Calculated properties

When TlVMo3S8 (P-6m2) is calculated with r2SCAN+rVV10, the magnetic moment is 0.00 μB/atom.